DFT results

At the rev-vdW-DF2 level, *CH₂CH₂OH → *CH₂CHOH + *H over Ru(0001) (remark: this method missed its lab check) shows a forward activation barrier from the adsorbed reactant of 0.44 eV.
At the rev-vdW-DF2 level, *MoOI₂ → *MoOI + *I over Mo(111) (remark: this method missed its lab check; a bond is so stretched that an adsorbate may be little more than its pieces) shows a forward activation barrier from the adsorbed reactant of 0.12 eV.
According to optB88-vdW//rev-vdW-DF2, *CCHCHCHC → *CCHCCHC + *H over Ni(111) (remark: the same calculation in rev-vdW-DF2 missed its lab check) has a forward activation barrier from the adsorbed reactant of 1.42 eV.
According to RPBE//rev-vdW-DF2, F loss from Ta(NH₃)F₃* to give Ta(NH₃)F₂* and F* on the N-terminated (101̄1) facet of epsilon-TaN (remark: the barrier may be too low, as DFT didn't follow the whole path) has a forward activation barrier from the adsorbed reactant of 0.02 eV.
At the RPBE//rev-vdW-DF2 level, the dissociation step Co(CO)₃(a) → Co(CO)₂(a) + CO(a) on the Si-terminated CoSi₂(111) slab with extra Si preadsorbed at an areal density of 16.1 nm⁻² (supercell area of 1.12 nm²) shows a forward activation barrier from the adsorbed reactant of 0.31 eV and a reverse activation energy relative to the separately adsorbed products of 0.38 eV.
At the r2SCAN+rVV10//rev-vdW-DF2 level, the reaction CH3C* → CH3* + C* on Si-terminated hexagonal MoSi2(10-11) (remark: the same calculation in rev-vdW-DF2 missed its lab check) shows a forward activation barrier from the adsorbed reactant of 2.00 eV.
At the optB88-vdW//rev-vdW-DF2 level, the reaction Al(CH3CH(CH2)CH3)Cl* → Al(CH3CH(CH2)CH3)* + Cl* on Al-terminated Al3Ti(110) (remark: the same calculation in rev-vdW-DF2 missed its lab check; the top lies below the separated reactants or products) shows a forward activation barrier from the adsorbed reactant of 0.21 eV.
According to optB88-vdW//rev-vdW-DF2, *CH₂C → *CHC + *H over Ir(211) (remark: the same calculation in rev-vdW-DF2 missed its lab check) has a forward activation barrier from the adsorbed reactant of 0.40 eV.
At the r2SCAN+rVV10//rev-vdW-DF2 level, the ligand dissociation step Ta(cyclo[CCHCHCHCH])(ad) → cyclo[CCHCHCHCH](ad) + Ta(ad) on the Al-terminated (110) facet of Al₃Ta (remark: the same calculation in rev-vdW-DF2 missed its lab check; only an estimate, as no saddle converged) shows a forward activation barrier from the adsorbed reactant of 2.87 eV.
At the r2SCAN+rVV10//rev-vdW-DF2 level, *CH₂CNH → *CHCNH + *H over Rh(111) (remark: the same calculation in rev-vdW-DF2 missed its lab check; the slab's lower magnetic state isn't used) shows a forward activation barrier from the adsorbed reactant of 0.72 eV and a transition-state energy referenced to the vapor-phase reactant of -1.98 eV.
At the r2SCAN+rVV10//rev-vdW-DF2 level, surface decomposition of AlH₃Cl* to AlH₃* + Cl* on the Al termination of RuAl(100) (remark: the same calculation in rev-vdW-DF2 missed its lab check) shows a forward activation barrier from the adsorbed reactant of 0.76 eV.
According to rev-vdW-DF2, the reaction CH3C(CH2)CH3* → CH3C(CH2)CH2* + H* on Al/Rh-terminated RhAl(110) (remark: this method missed its lab check) has a forward activation barrier from the adsorbed reactant of 0.72 eV and a transition-state energy referenced to the vapor-phase reactant of -0.20 eV.
According to RPBE//rev-vdW-DF2, the reaction Al(CH3)3* → Al(CH3)2* + CH3* on Al/Ni-terminated NiAl(110) precovered with 7.5 CH3 per nm² (supercell area of 0.94 nm²) (remark: the barrier may be too high, as the path starts above the reactants' lowest state; the saddle has no imaginary mode on a rigid slab; the reactant is unbound in this method, so this means little) has a forward activation barrier from the adsorbed reactant of 2.19 eV.
According to rev-vdW-DF2, *Ni(NO) → *Ni + *NO on NiSi(111), Ni/Si-terminated (remark: this method missed its lab check; the surface itself rearranges) has a forward activation barrier from the adsorbed reactant of 0.59 eV.
According to RPBE//rev-vdW-DF2, the elementary step MoN(PF₃)* → Mo(PF₃)* + N* over Mo/N-terminated β-Mo₂N(001) has a forward activation barrier from the adsorbed reactant of 1.03 eV.
According to r2SCAN+rVV10//rev-vdW-DF2, Al–Br bond cleavage in Al(CH₃CH(CH₂)CH₃)Br* to give Al(CH₃CH(CH₂)CH₃)* + Br* on Al-terminated γ-TiAl(110) (remark: the same calculation in rev-vdW-DF2 missed its lab check; the slab's lower magnetic state isn't used) has a forward activation barrier from the adsorbed reactant of 0.12 eV.
At the optB88-vdW//rev-vdW-DF2 level, the surface reaction W(CH₃)Cl₄_ads → WCl₄_ads + CH₃_ads over W(110) (remark: the same calculation in rev-vdW-DF2 missed its lab check) shows a forward activation barrier from the adsorbed reactant of 0.52 eV.
At the RPBE//rev-vdW-DF2 level, cyclo[C(CH₂CH₃)(SiI₂)CHCHCHCH]* dissociation to (EtCp)* and SiI₂* over Ru/Si-terminated RuSi(110) in the CsCl structure shows a forward activation barrier from the adsorbed reactant of 1.22 eV.
At the r2SCAN+rVV10//rev-vdW-DF2 level, *CH₃CH(CH₂)NC(CH₃)O → *CH₃CH(CH)NC(CH₃)O + *H over Co(0001) (remark: the same calculation in rev-vdW-DF2 missed its lab check) shows a forward activation barrier from the adsorbed reactant of 0.66 eV.
According to optB88-vdW//rev-vdW-DF2, surface decomposition of C₂H₂* to CHC* + H* on the Si termination of Mo₃Si(110) (remark: the same calculation in rev-vdW-DF2 missed its lab check) has a forward activation barrier from the adsorbed reactant of 0.86 eV and a transition-state energy referenced to the vapor-phase reactant of -1.34 eV.
At the RPBE//rev-vdW-DF2 level, SiH₃Cl* -> SiH₂Cl* + H* on IrSi(011) with Si termination, in the b < a < c setting (remark: the reactant is unbound in this method, so this means little) shows a forward activation barrier from the adsorbed reactant of 0.08 eV.
According to rev-vdW-DF2, the splitting of SiBr₂CH₃* into CH₃* and SiBr₂* on the C54-TiSi₂(111) surface with silicon as the outermost layer (remark: this method missed its lab check) has a forward activation barrier from the adsorbed reactant of 0.91 eV.